DFT results

rock-salt PbPo / DFT-HSE06 / calculated smallest direct gap: 0.65 eV
HfW2O8 (space group C2/c) / r2SCANh (remark: without LO-TO splitting) / ω_max(Γ): 987 cm-1
lithium niobite (LiNbO₂) / r2SCAN+rVV10 with independent particles and HSE06's gap, at long wavelengths / long-wavelength birefringence in the independent-particle approximation: 0.949 / zero-frequency IPA refractive index n(0): 2.79
MgAgAs-type TiPtGe, (110) surface plane / DFT-r2SCAN / surface energy σ: 2.13 J/m²
hexagonal Cu₃In (space group P6₃/mmc) / r2SCAN+rVV10, from the Fermi surface / average plasma frequency: 8.12 eV
rhombohedral NaCa₂C₆S₂ (space group R3m) / DFT-PBEsol / shear modulus: 49 GPa / elastic modulus: 122 GPa
monoclinic BNH (space group Cm) / r2SCAN+D4 / magnetization M: 0.00 μB per atom
rhombohedral Cu₅Co₄AlO₁₀ (space group R3̄m) / r2SCAN+U / shear modulus: 76 GPa / elastic modulus: 202 GPa
triclinic In₆SnO₇(OH)₇ (space group P1) / DFT-r2SCAN / bulk elastic modulus: 132 GPa
half-Heusler ScPtSb (space group F4̄3m), temperature: 300, grain: 50 / Boltzmann equation in r2SCAN / lattice thermal conductivity (κ_xx + κ_yy + κ_zz)/3 at 300 K (r2SCAN, BTE): 12.23 W/mK / worst-direction phonon thermal conductivity k_ph at 300 K (Boltzmann transport, r2SCAN): 12.23 W/mK / ratio of κ_L in the most conductive direction to that in the least conductive at 300 K (Boltzmann transport, r²SCAN): 1.00 / r2SCAN BTE mode-averaged phonon linewidth normalized by frequency at 300 K: 0.63 % / relative coherence contribution to the lattice thermal conductivity at 300 K (BTE, r2SCAN): 0.49 % / average lattice thermal conductivity at 300 K for a grain size of 50 nm (r2SCAN): 5 W/mK
tetragonal Dy₂MgSn₂ (space group P4/mbm) / DFT-r2SCAN (remark: 4f moments left out) / magnetization M: 0.00 μB per atom
hexagonal Ba₃Nb₃O₆(BO₃)₂ (space group P6̄2m) / DFT-r2SCAN (remark: the magnetic order is undecided) / largest atomic magnetic moment: 0.48 μ_B / net magnetization: 0.13 T / magnitude of the spin polarization at the Fermi level: 82 % / magnetic energy difference ΔE = E_other − E_FM (lowest-energy other order): 0.0 meV per magnetic atom